DFT results

Q: What does r2SCAN+rVV10 give for Pb(BF₄)Br (C2/m, #12)?
A: The CBM effective mass is 1.00 m₀.